Calculated properties

compound & symmetry & theory & result \\
\hline
Au$_{5}$Pt$_{4}$P & Cmmm, orthorhombic & r2SCAN meta-GGA & density 18.19 g/cm³; energy above competing phases 18 meV/atom; cohesive energy 4.46 eV/atom; states at Fermi level 0.30 per eV per atom \\
TaTiTbN$_{4}$ & P4/nmm, tetragonal & r2SCAN meta-GGA & density 8.56 g/cm³; energy above competing phases 75 meV/atom; states at Fermi level 0.14 per eV per atom \\
NiCo$_{3}$ & Pmmn, orthorhombic & r2SCAN meta-GGA & bulk modulus 229 GPa \\
Sb$_{5}$B$_{22}$N$_{22}$H$_{2}$Br$_{7}$F$_{2}$(017) & P1, triclinic & r²SCAN+rVV10 & surface energy 0.16 J/m² \\